DFT results

r²SCAN gives a freestanding 0.63-nm-thick (110)-oriented thin film of cubic ruthenium aluminide (RuAl) (space group Pm-3m, no. 221) (3-atomic-layer slab, ordered Cl adsorption on the top side at a coverage of 7.9 × 10¹⁴ atoms/cm², conduction along [1-10] at 300 K) (remark: not checked against measurements; magnetic here, unlike the bulk, perhaps spuriously; functionals differ widely on its moments; the adsorbed atoms are so close that they probably repel and overlap) a width-normalised ballistic conductance for a chemical potential shift of -0.2 eV of 5.20 G₀/nm, a width-normalised ballistic conductance for a chemical potential shift of -0.1 eV of 4.11 G₀/nm, a width-normalised ballistic conductance for a chemical potential shift of +0.1 eV of 3.28 G₀/nm and a width-normalised ballistic conductance for a chemical potential shift of +0.2 eV of 3.17 G₀/nm.

B3LYP-D4/C-PCM predicts that the intermediate in the aqueous cleavage of the Si-O bond of Si(OH)3-OSiH3 (a cluster model of SiO2) by H2O2 (keeping its O-O bond) (3 further explicit waters, etchant at 1 mol/L, associative path; at this point: adduct) has a length of the Si–O bond to the leaving group of 1.729 Å.

LAK on r2SCAN geometries gives an O atom (bonded to 3 In and 1 Zn; 3.40 Å from the defect) at an O vacancy (charge 0; the missing O was bonded to 3 In and 1 Ga; nearest metals In at 1.7 Å, Ga at 1.8 Å, In at 2.4 Å, In at 2.6 Å and Zn at 3.3 Å) in low-density amorphous InGaZnO4 (5.53 g/cm³) (remark: such values missed their lab check; a learned potential made the glass) a C_Q(¹⁷O) of -1.34 MHz.

HSE06-D3(BJ)//r2SCAN+rVV10 predicts that the reaction [C2H5O]* + Ru(EtCp)2 → EtCp* + [C2H5O]Ru(EtCp) (Ru(EtCp)2 = bis(ethylcyclopentadienyl)ruthenium) at a full inhibitor layer of ethanol (bound by EtOH + OH* → C2H5O* + H2O; 5.4 per nm²) on a-Al2O3 with a surface OH coverage of 7.2 per nm² (surface cell area 1.11 nm²) (remark: not checked against measurements; from a constrained structure, not a true saddle; one patch of a glass that a learned potential made; the slab has a lower form) has a ΔE_TS (vs. separated reactants) of 4.38 eV and a barrier height measured from the adsorbed state of 5.13 eV.

ωB97M-V//r2SCAN+rVV10 gives the reaction N-AlMe(OiPr)* + NH3 → N-Al(NH2)(OiPr)* + CH4 (co-reactant's ligand exchange; following N-H* + AlMe2(OiPr) → N-AlMe(OiPr)* + CH4; the grafted Al is bonded to one N and two NH2 of the surface) on β-Si3N4(0001) bearing 6.0 NH2 groups and 6.0 NH groups per nm² (1.50 nm² supercell) (remark: not checked against measurements) an adsorption energy of the reactant before it reacts (negative values mean binding) of -0.35 eV, a reaction energy ΔE, separated reactants → separated products of -0.86 eV, a reaction energy from separated reactants to adsorbed products, before desorption of -1.03 eV and an E_des of the gaseous product of 0.17 eV.

binary-encounter-Bethe (BEB) theory on Hartree-Fock orbitals with an ωB97M-V threshold gives gaseous ZnEt2(NCMe) (name: (acetonitrile)diethylzinc) (remark: not checked against measurements) a total electron-impact ionization cross section Q_ion(8 eV) of 0.0248 Å², a total electron-impact ionization cross section Q_ion(10 eV) of 0.497 Å², a total electron-impact ionization cross section Q_ion(12 eV) of 1.18 Å², a total electron-impact ionization cross section Q_ion(15 eV) of 3.13 Å², a total electron-impact ionization cross section Q_ion(20 eV) of 7.47 Å² and a total electron-impact ionization cross section Q_ion(30 eV) of 14.0 Å².

rev-vdW-DF2 gives the atomic F adsorbate on the Pd(100) slab (lowest-energy site at a coverage of 1.6 F/nm²) a largest shift in a host atom's position of 0.10 Å and a host-lattice distortion energy E_dist of 0.05 eV.

PBE0-D3(BJ) gives gaseous BCl2(O2CH) a dipole moment of the molecule, μ of 1.80 D, an E_HOMO of -9.03 eV, a computed HOMO–LUMO gap of 7.40 eV, a zero-point energy (ZPE) of 80.9 kJ mol⁻¹, an entropy at 298 K and standard pressure of 350 J/(mol K) and a harmonic frequency of the strongest IR band of 1272 1/cm.